{"compound": "alpha-B2O3", "space_group": "P3121", "experiment": "band gap 9.0 eV (α, hexagonal)", "method": "PBE0", "computed E_g [eV]": 9.18}
{"compound": "Ba1 Cu1 La1 Te3", "space_group": "Pnma, No. 62", "method": "HSE06", "computed E_g [eV]": 1.37}
{"compound": "O6 Rh1 Sc3", "space_group": "R-3, No. 148", "method": "HSE06", "computed E_g [eV]": 3.86}
{"compound": "Ga4 La1 O12 Pr3", "space_group": "Pm, No. 6", "method": "HSE06", "remark": "4f levels left out", "computed E_g [eV]": 5.49}
{"compound": "Ba8HfGe7O24", "space_group": "P1", "system": "no spin", "method": "HSE06", "computed E_g [eV]": 5.36}
{"compound": "Au4 Ca1 Zn2", "space_group": "I4/mmm, No. 139", "method": "r²SCAN", "computed E_g [eV]": 0.00}
{"compound": "As1 Cd1 Hg1 I1", "space_group": "Pmma, No. 51", "method": "HSE06", "computed E_g [eV]": 1.91}
{"compound": "Bi2 S5 Te1", "space_group": "Cmcm, No. 63", "method": "HSE06 with spin-orbit coupling", "computed E_g [eV]": 0.62}
{"compound": "SnV2O6", "space_group": "P42/mnm", "method": "HSE06", "computed E_g [eV]": 2.40}
{"compound": "Ba1 Cd2 O3", "space_group": "Pmmn, No. 59", "method": "HSE06", "computed E_g [eV]": 1.81}
{"compound": "Cs4 Ge3 I10", "space_group": "I4/mmm, No. 139", "method": "G0W0 with spin-orbit coupling", "computed E_g [eV]": 1.07}
{"compound": "Hf1 S1 Se2", "space_group": "P21/m, No. 11", "method": "DD-r²SCANH with spin-orbit coupling", "computed E_g [eV]": 1.09}
{"compound": "Hf1 N1 Zr2", "space_group": "Cmc21, No. 36", "method": "r²SCAN", "computed E_g [eV]": 0.00}
{"compound": "O32 Os1 Zr15", "space_group": "P1, No. 1", "method": "r²SCAN", "computed E_g [eV]": 0.76}
{"compound": "C1 Ga1 Zr2", "space_group": "P63/mmc, No. 194", "method": "revTPSS", "computed E_g [eV]": 0.00}
{"compound": "Ga1 N4 P1 Zn2", "space_group": "I-4, No. 82", "method": "G0W0 with spin-orbit coupling", "computed E_g [eV]": 4.13}
{"compound": "H1 Te1 Y1", "space_group": "P-6m2, No. 187", "method": "r²SCAN", "computed E_g [eV]": 1.92}
{"compound": "La2 O4 Zn1", "space_group": "P42/ncm, No. 138", "method": "DD-r²SCANH with spin-orbit coupling", "computed E_g [eV]": 3.78}
{"compound": "Cd3 P3 Pr1", "space_group": "P63/mmc, No. 194", "method": "HSE06", "remark": "4f levels left out", "computed E_g [eV]": 0.98}
{"compound": "Mg4 Se5 Zn1", "space_group": "R3m, No. 160", "method": "r²SCAN+rVV10", "computed E_g [eV]": 2.53}
{"compound": "Ti", "space_group": "Pm-3n", "system": "no spin", "experiment": "Ti (hexagonal): band gap 0 eV (a metal, no gap)", "method": "r²SCAN", "computed E_g [eV]": 0.00}
{"compound": "thortveitite (scandium disilicate)", "method": "TASK", "computed E_g [eV]": 5.74}
{"compound": "Cu2 In2 S3 Se1", "space_group": "C2, No. 5", "experiment": "CuInS1.5Se0.5 (alloy, I-42d): band gap 1.3 eV (film, spray pyrolysis)", "method": "HSE06", "computed E_g [eV]": 1.18}
{"compound": "Cd8 Se1 Te7", "space_group": "F-43m, No. 216", "system": "start: r²SCAN", "method": "GW (G0W0 from r²SCAN)", "computed E_g [eV]": 1.60}